Computed values

At the r²SCAN+rVV10 level, BCl3 on bare low-quartz SiO2(0001) with siloxane bridges (molecular adsorbate, areal density 0.70 nm⁻²) shows an energy cost of deforming the surface to its adsorbed geometry of 0.00 eV, an adsorbate deformation energy of 0.00 eV, an interaction energy between the distorted adsorbate and distorted surface of -0.33 eV, a non-local van der Waals contribution to the adsorption energy of -0.23 eV, a change in zero-point vibrational energy on adsorption of 0.01 eV and a highest normal-mode wavenumber of the adsorbate in the harmonic approximation of 950 cm-1.
At the r²SCAN+rVV10 level, WF6 adsorbed on fluorinated monoclinic HfO2(-111), with 18.3 F per nm² (coverage 0.76 per nm², intact) (remark: the surface is metastable, as it has a lower form; a bond of the surface opens) shows an energy cost of deforming the surface to its adsorbed geometry of 0.23 eV, an adsorbate deformation energy of 0.10 eV, an interaction energy between the distorted adsorbate and distorted surface of -0.85 eV and a non-local van der Waals contribution to the adsorption energy of -0.34 eV.
According to r²SCAN+rVV10, RuO4 adsorbed on Si(100)-(2×1), with one H on each dimer atom (coverage 0.85 per nm², intact) (remark: the gap nearly closes, so it's sensitive to the cell and method; at best metastable, as a reacted form is lower in r2SCAN+rVV10; a bond of the surface opens) has an energy cost of deforming the surface to its adsorbed geometry of 2.10 eV, an adsorbate deformation energy of 3.22 eV, an interaction energy between the distorted adsorbate and distorted surface of -8.64 eV, a non-local van der Waals contribution to the adsorption energy of -0.28 eV, a change in zero-point vibrational energy on adsorption of 0.02 eV and a highest normal-mode wavenumber of the adsorbate in the harmonic approximation of 978 cm-1.
According to r²SCAN+rVV10, atomic F adsorbed on chlorinated α-Al2O3(0001), with 5.1 terminal Cl and 5.1 bridging OH per nm² (0.73/nm² coverage) (remark: distant slab atoms move, so it may depend on the cell's size; at best metastable, as a reacted form is lower in r2SCAN+rVV10) has an energy cost of deforming the surface to its adsorbed geometry of 2.20 eV, an interaction energy between the distorted adsorbate and distorted surface of -4.29 eV, a non-local van der Waals contribution to the adsorption energy of -0.09 eV, a change in zero-point vibrational energy on adsorption of 0.06 eV and a highest normal-mode wavenumber of the adsorbate in the harmonic approximation of 680 cm-1.
At the r²SCAN+rVV10 level, Hf(OiPr)4 adsorbed on bare TiN(100) (molecular adsorbate, areal density 0.56 nm⁻²) shows an energy cost of deforming the surface to its adsorbed geometry of 0.84 eV, an adsorbate deformation energy of 3.47 eV, an interaction energy between the distorted adsorbate and distorted surface of -8.38 eV and a non-local van der Waals contribution to the adsorption energy of -1.53 eV.
At the r²SCAN+rVV10 level, TaF5 adsorbed on bare anatase TiO2(101) (coverage 0.86 per nm², intact) shows an energy cost of deforming the surface to its adsorbed geometry of 1.42 eV, an adsorbate deformation energy of 1.54 eV, an interaction energy between the distorted adsorbate and distorted surface of -5.24 eV, a non-local van der Waals contribution to the adsorption energy of -0.39 eV, a change in zero-point vibrational energy on adsorption of 0.02 eV and a highest normal-mode wavenumber of the adsorbate in the harmonic approximation of 742 cm-1.